{"formula": "amorphous SiO2 with 4.1 OH per nm²", "case": "reaction [C2H3O2]* + Ru(cymene)(chd) → [C2H3O2]Ru(cymene)* + chd (Ru(cymene)(chd) = (1,3-cyclohexadiene)(p-cymene)ruthenium) at a full inhibitor layer of acetic acid (bound by AcOH + OH* → C2H3O2* + H2O; 3.4 per nm²), 1.45 nm² cell, gas at 10 Pa", "xc": "transition-state theory on optB88-vdW//r2SCAN+rVV10", "remark": "not checked against measurements; from a constrained structure, not a true saddle; one patch of a glass that a learned potential made; the products lie above the transition state; the slab has a lower form; with estimated vibrations", "log10 of the net rate per site in s⁻¹ at 150 °C, ignoring competing reactions": -27.1, "log10 of the net rate per site in s⁻¹ at 250 °C, ignoring competing reactions": -22.0, "log10 of the net rate per site in s⁻¹ at 350 °C, ignoring competing reactions": -18.5}
{"formula": "amorphous Si3N4 with 4.3 NH2 and 4.3 NH per nm², carrying the product of Mo(C6H6)2 → Mo(C6H6)* + C6H6", "case": "reaction Mo(C6H6)* + H2 → MoH(C6H6)* + H* (with that H on an atom that held the fragment, with further changes of bonds), supercell area 1.16 nm², p_gas = 10 Pa", "xc": "transition-state theory on optB88-vdW//r2SCAN+rVV10", "remark": "not checked against measurements; a lower path may exist; includes a rearrangement of the surface; its edge-sharing tetrahedra may be unusually reactive; one patch of a glass that a learned potential made; other bonds change too; the adsorbed molecule has a nearly broken bond; the precursor's own reaction is doubtful; the product can fall back, so it assumes a further step that takes 1 s; the slab has a lower form", "log10 of the net rate per site in s⁻¹ at 150 °C, ignoring competing reactions": -12.4, "log10 of the net rate per site in s⁻¹ at 250 °C, ignoring competing reactions": -11.4, "log10 of the net rate per site in s⁻¹ at 350 °C, ignoring competing reactions": -11.3, "log10 of the net rate per site in s⁻¹ at 450 °C, ignoring competing reactions": -11.2}